Formula; Space group; Functional; Result
Ca2Ti3O8 (calcium titanium oxide); No. 186; r2SCAN; "avg. Bader vol. (Ca) 12.6 Å3; avg. Bader vol. (Ti) 7.0 Å3; avg. Bader vol. (O) 14.9 Å3"
CaPtTeO6; No. 149; r2SCAN; "K/G 2.06; longitudinal wave speed cL 5.41 km/s; transverse sound velocity 2.94 km/s; vm 3.28 km/s; TD 414 K; minimum lattice thermal conductivity 1.1 W/(m K)"
Ti4CrPd3; P4/mmm; r2SCAN; volume per atom 15.3 Å³/atom
SrAuZn intermetallic; No. 62; r2SCAN; "unscreened plasma frequency 4.53 eV; √⟨v_F²⟩ 5.83 ×10⁵ m/s; resistivity–mean free path product (ρλ) 15.1 ×10⁻¹⁶ Ω m²; minimum plasma energy ħω_p 3.34 eV; plasma frequency along the direction where it is highest 5.45 eV; ρλ product along the best axis 11.2 ×10⁻¹⁶ Ω m²"
NiCr(PO4)2; P21/m; r2SCAN+U shifted to the HSE06 gap; "n∞ 2.18; clamped-ion dielectric permittivity ε(∞) 4.75; n(589 nm) 2.67; optical anisotropy Δn in the long-wavelength limit 0.496; Δn(589 nm) 1.759; photon energy hν at the 1 per micron onset of direct absorption 1.70 eV"
Sc4MgCo3 intermetallic; No. 123; r2SCAN; "average partial charge on scandium by Bader partitioning 1.35 e; average partial charge on magnesium by Bader partitioning -0.03 e; average partial charge on cobalt by Bader partitioning -1.79 e"
CaPd4P2 (calcium palladium phosphide); No. 136; r2SCAN; "small-sphere absorption in water over the 400–700 nm range 26 μm²/μm³; small-sphere absorption in water over the 700–1350 nm range 5.8 μm²/μm³"
Na2Cr2SiS6; C2/m; r2SCAN; "mh* (∥ b) 1.2 m₀; hole effective mass along a 1.8 m₀; hole effective mass perpendicular to the ab plane 49 m₀"
Ti4TaPd3 intermetallic; No. 47; r2SCAN; DOS(EF) (with SOC) 0.92 per eV per atom
Co2Te; Cmcm; HSE06; calculated band gap 0.00 eV
Sr2Pt2Zn15 intermetallic; No. 166; r2SCAN; volume per atom 16.5 Å³/atom
C7H8N2O3S; No. 2; r2SCAN+rVV10; "shear modulus 9.3 GPa; Young's modulus 23.8 GPa; transverse contraction ratio 0.28; calculated density 1.69 g/cm³; inverse volume compressibility 13.9 GPa; AU 5.3"